First-principles data

* 4H-SiC (space group No. 186), vanadium on the Si site next to As on the Si site, 4H polytype, charge 0, spin 1, on the hexagonal site of Si and the quasi-cubic site of Si, about Cs symmetry, nucleus: Si with 4 C at 1.84 to 1.90 Å, 3.1 Å from the atom with the most spin, mean of 2 alike: PBEsol on HSE06 geometries (remark: the isotropic part lacks core polarization) ²⁹Si isotropic hyperfine coupling constant -18.4 MHz, anisotropic ²⁹Si hyperfine constant b (A∥ = a + 2b) -0.98 MHz